* PtAuZn2 (I4/mmm): DFT-PBE modulus of rigidity 35.3 GPa, E-modulus 98 GPa
* PdRhF6 (R-3, no. 148): DFT-r2SCAN modulus of rigidity 26 GPa, E-modulus 68 GPa
* CaNi4P3 (P4/mmm): DFT-r2SCAN modulus of rigidity 74 GPa, E-modulus 190 GPa
* Zr2AsTe (P63/mmc, no. 194): DFT-r2SCAN modulus of rigidity 52 GPa, E-modulus 134 GPa
* Y2Cr4Al3C3 (C2/m): DFT-r2SCAN modulus of rigidity 104.1 GPa, E-modulus 245 GPa
* zirconium silicon sulfide (P4/nmm, no. 129): DFT-PBE modulus of rigidity 88 GPa, E-modulus 214 GPa
* CaZn2P2 (P-3m1): r2SCAN+rVV10 modulus of rigidity 51 GPa, E-modulus 126 GPa
* Ti2PS (P63/mmc): DFT-PBE modulus of rigidity 79.2 GPa, E-modulus 197 GPa
* EuMoN2 (P63/mmc, no. 194): DFT-PBE modulus of rigidity 116 GPa, E-modulus 294 GPa
* CsRhO2 (C2/m, no. 12): DFT-r2SCAN modulus of rigidity 14 GPa, E-modulus 36 GPa
* rock-salt BaSe (Fm-3m): DFT-r2SCAN modulus of rigidity 23 GPa, E-modulus 57 GPa
* YCuZn (Pnma, no. 62): DFT-r2SCAN modulus of rigidity 18 GPa, E-modulus 51 GPa
* PrRhIn (P-62m, no. 189), without spin polarization: DFT-PBE modulus of rigidity 30 GPa, E-modulus 80 GPa
* FeNiBe4 (P4/mmm): DFT-r2SCAN modulus of rigidity 119 GPa, E-modulus 282 GPa
* kyawthuite (bismuth antimonate) (C2/c, no. 15): DFT-r2SCAN modulus of rigidity 64.3 GPa, E-modulus 159 GPa
* KC3F (P-3m1, no. 164): r2SCAN+rVV10 modulus of rigidity 47 GPa, E-modulus 118 GPa